Calculated properties

Calculations on an O atom (bonded to 3 In and 1 Zn at 2.05 to 2.15 Å) in a-InGaZnO4 model prepared by cooling at 3 K/ps (defect-free quenched configuration #8) with r2SCAN with semicore states (remark: such values missed their lab check; a learned potential made the glass) yield a quadrupole coupling C_Q of ¹⁷O of -2.70 MHz.